First-principles data

When nitrogen substituting for arsenic next to antisite gallium on the arsenic sublattice in zinc-blende GaAs (charge +1, spin 1/2, about C1 symmetry, nucleus: As with 4 Ga at 2.44 to 2.46 Å, 4.06 Å from the atom with the most spin) is calculated with HSE06 (remark: the isotropic part lacks core polarization; in a test radical the isotropic part was over 25% off the all-electron value), the isotropic ⁷⁵As hyperfine coupling a is 24.8 MHz and the axial ⁷⁵As hyperfine coupling b (A∥ = a + 2b) is 13.0 MHz.
When the reaction Ru(chd)(CO)3* → Ru(cyclo[CH2CHCHCHCHCH])(CO)3* + H* on Ru(10-15) (chd: 1,3-cyclohexadiene) is calculated with r2SCAN+rVV10//rev-vdW-DF2 (remark: the same calculation in rev-vdW-DF2 missed its lab check; the barrier may be far too high, as the path may not begin at the reactant's lowest pose; it probably has a faster way to split), the activation barrier from the adsorbed reactant is 1.12 eV.
We ran HSE06 on As on O's site in HfO2 (Pca21) (on the 4a site with 3 Hf + 1 O neighbours at a mean 2.21 Å, with the pure elements as reservoirs) (remark: an unsure finite-size correction; not checked against measurements) and found that its formation energy with Fermi level at valence band top (charge +7) is -7.23 eV.
When a Zn atom (bonded to 5 O; 2.75 Å from the defect) at interstitial H (charge +1; as a hydroxyl; nearest metals Ga at 2.6 Å, Ga at 2.6 Å, In at 2.7 Å, Zn at 2.8 Å and Ga at 2.8 Å) in amorphous In-Ga-Zn oxide (In:Ga:Zn = 2:3:1) is calculated with r2SCAN (remark: not checked against measurements; a learned potential made the glass; includes a lasting rearrangement of the glass; without the cell's charged background, about 0.2 eV higher per unit of positive charge; with the core hole its sign may differ), the initial-state Zn 1s binding-energy shift (relative to its element's mean in the defect-free film) is 0.12 eV and the initial-state Zn 1s binding-energy shift (relative to the same atom without the defect) is 0.30 eV.
We ran RPBE//rev-vdW-DF2 on SiHCl2 adsorbed on Si-terminated CoSi2(111) precovered with 1.3 iPr-amd per nm² (1.49 nm² cell, iPr-amd: N,N'-diisopropylacetamidinate) (remark: the same calculation in rev-vdW-DF2 missed its lab check on clean surfaces) and found that its formation energy (against HCl(g), SiH4(g) and H2(g)) is -1.05 eV.
When a parallel bilayer of CdI2-type ZnBr2 on GaSe sliding from AbbA BcA to AbbA CaB stacking (sites lettered from the bottom, anions in capitals, strained to a common lattice) is calculated with LDA (remark: not checked against measurements; the LDA lacks long-range dispersion), the interlayer binding energy (in AbbA BcA stacking) is 8.12 meV/Å².
We ran DD-PBE0 on HSE06 geometries on chromium substituting for zirconium in m-ZrO$_2$ (charge +1, spin 1/2, about C1 symmetry, nucleus: O with 1 Cr at 1.84 Å and 2 Zr at 2.11 to 2.13 Å, 1.84 Å from the atom with the most spin) and found that its isotropic ¹⁷O hyperfine coupling a is 3.46 MHz, its axial ¹⁷O hyperfine coupling b (A∥ = a + 2b) is -5.79 MHz, its quadrupole coupling eQVzz/h of ¹⁷O is -3.89 MHz and its net spin on the atom (in its Voronoi cell) is -0.014 electrons.
We ran r2SCAN+rVV10 on a MoSSe/MoSSe bilayer whose lower layer has its S side up and upper layer its S side down (Se-Mo-S then S-Mo-Se from the bottom), sliding from AbA BcB to AbA CaC (at +2% biaxial strain, sites lettered from the bottom, anions in capitals) (remark: not checked against measurements) and found that its sliding barrier per area is 1.811 meV/Å², its peak interlayer shear stress is 479 MPa, its 2D elastic constant C11 of one layer is 114.5 N/m and its 2D elastic constant C12 of one layer is 28.1 N/m.
When an ordered monolayer of the carboxylic acid C7H6O2 (R-COOH → RCOO* + ½ H2, R = phenyl) on Al(111) (clean surface) (3.63 molecules per nm², 1 per cell) is calculated with r2SCAN+rVV10 on rev-vdW-DF2 geometries (remark: not checked against measurements; a thicker slab binds a little more weakly), the reaction energy per molecule (from the uncoated surface and the gas, negative if favourable) is -2.11 eV.
When ruthenium diffusing interstitially in cubic Y$_2$O$_3$ (Ia-3) (path: the lowest for long-range travel, charge +2) is calculated with r2SCAN (remark: a change of spin could lower the barrier; a doubtful electronic state; not checked against measurements), the migration barrier is 3.05 eV and the migration volume (positive if pressure raises the barrier) is 2.7 Å³.
We ran r2SCAN+rVV10 on a single Ti atom adsorbed on the Cu(100) surface at a biaxial tensile strain of 1.5% and found that its distance to the nearest Cu atom (at the easiest hop's saddle) is 2.37 Å, its height above the clean surface's outermost atom (at the easiest hop's saddle) is 1.79 Å, its Bader charge (at the easiest hop's saddle) is 0.93 e and its magnitude of its Hirshfeld spin moment (at the easiest hop's saddle) is 1.92 μB.
We ran harmonic transition-state theory on RPBE//rev-vdW-DF2 on H loss from adsorbed H$_2$O to give OH* and H* on Rh(211) after preadsorption of 1.7 C5H5 per nm² (1.78 nm² cell) (remark: the search may have missed a lower arrangement of the layer) and found that its log10 of the forward rate constant in s⁻¹ (200 °C) is 5.5, its log10 of the forward rate constant in s⁻¹ (300 °C) is 6.7, its log10 of the forward rate constant in s⁻¹ (400 °C) is 7.5 and its log10 of the backward rate constant in s⁻¹ (300 °C, per site at unit coverages) is 2.6.
We ran HSE06 on an oxygen vacancy defect next to an oxygen vacancy defect in beta-Ga$_2$O$_3$ (charge +1, spin 1/2, on the O site with 3 Ga at a mean 1.91 Å and the O site with 3 Ga at a mean 1.87 Å, about C1 symmetry, nucleus: O with 3 Ga at 1.85 to 1.95 Å, 1.9 Å from the atom with the most spin) (remark: this charge is never the stable one) and found that its principal ¹⁷O hyperfine value (smallest in size) is -16.6 MHz, its principal ¹⁷O hyperfine value (middle in size) is -16.9 MHz, its principal ¹⁷O hyperfine value (largest in size) is -35.0 MHz and its core-polarization part of the isotropic ¹⁷O hyperfine coupling is 4.36 MHz.
We ran r2SCAN+rVV10 on the reaction Ca-O + H2 → Ca-H + H-O of one molecule with one Ca-O bond in CaMgSi$_2$O$_6$ (amorphous) (at one 2.45 Å bond picked for a low product, with the attacked Ca bonded to 5 O, and the leaving O to 1 Si, 1 Mg and 1 Ca at angles of 98° and 137° to the bond) (remark: not checked against measurements; a learned potential made the glass; other bonds change too; the search is unsure in glasses with a metal) and found that its energy of the molecule beside the bond before it reacts (relative to the free gas and the empty glass) is 0.18 eV.
When the reaction Ir(EtCp)* + H* → Ir* + EtCpH* on Ir(211) (EtCpH: 1-ethylcyclopentadiene) is calculated with harmonic transition-state theory on RPBE//rev-vdW-DF2 (remark: an adsorbate's ring lies on the surface, and has nearly left its metal; the saddle is only one stage's, and another may be higher; DFT didn't follow the whole path), the log10 of the forward rate constant in s⁻¹ (200 °C, per site at unit coverages) is -0.8, the log10 of the forward rate constant in s⁻¹ (300 °C, per site at unit coverages) is 1.8 and the log10 of the forward rate constant in s⁻¹ (400 °C, per site at unit coverages) is 3.6.
We ran r2SCAN on an unsupported (0001) film with a thickness of 4.02 nm, made of hexagonal Re (P6$_3$/mmc) (18 atomic layers, 300 K, current along [1-100]) (remark: not checked against measurements; a lower magnetic state may have been missed) and found that its ballistic conductance per width (Fermi level shifted by -0.2 eV) is 62.5 G₀/nm, its ballistic conductance per width (Fermi level shifted by -0.1 eV) is 56.1 G₀/nm, its ballistic conductance per width (Fermi level shifted by +0.1 eV) is 49.9 G₀/nm and its ballistic conductance per width (Fermi level shifted by +0.2 eV) is 50.5 G₀/nm.